Computed values

| Compound | Space group | System | Functional | Remark | E_vac − E_CBM [eV] |
|---|---|---|---|---|---|
| (100)-oriented MgCd₄S₅ surface | I4̄m2 | t_film = 4.1 Å | DFT-PBEsol | - | 3.82 |
| (010)-oriented CsPbAs surface | R3m | t_film = 6.5 Å | HISS | - | 2.40 |
| (010)-oriented AuAlS₂ surface | P2/c | t_film = 7.1 Å | mTASK | - | 2.85 |
| LuAP (LuAlO₃) | - | (001) surface plane, t_film = 7.6 Å | HSEsol | - | 2.36 |
| (101̄0)-oriented Sr₂MgS₃ surface | P3̄m1 | t_film = 10.5 Å | DFT-HSE06 | - | 2.60 |
| (010)-oriented Ge₉C surface | Cm | t_film = 7.7 Å | DFT-PBEsol | - | 4.52 |
| Cs3IrH6 | Fm-3m | (110) surface, 6.3 Å film | DFT-r2SCAN | - | 0.81 |
| (100)-oriented AlBN₂ surface | P4̄m2 | t_film = 7.0 Å | DFT-HSE06 | - | 2.84 |
| (112̄0)-oriented ScInS₂ surface | P6₃/mmc | t_film = 5.5 Å | DFT-HSE06 | - | 2.74 |
| GeS | - | sheet | WC | - | 3.39 |
| (112̄0)-oriented MgCdZn₂Te₄ surface | P3m1 | t_film = 6.6 Å | DFT (LDA) | - | 3.44 |
| K2AgCoH6 | P-3m1 | (11-20) surface, 11.2 Å film | DFT-PBEsol | - | 2.17 |
| Pb2CdSeTe2 | P3m1 | (11-20) surface, 4.4 Å film | HISS | - | 3.58 |
| NbSe2I2 | - | neutral Se vacancy (site 1 of 2) in a sheet, 30-atom cell | HSE12 | doubtful | 3.64 |
| Cu₂ZrS₃ | - | S-site Se (Se_S) (next to 2 Cu and 2 Zr) in a sheet, 1 out of 18 | DFT-PBEsol | - | 4.73 |
| (112̄0)-oriented Cd₄S₃Te surface | R3m | t_film = 6.3 Å | BLYP+D3 | - | 3.48 |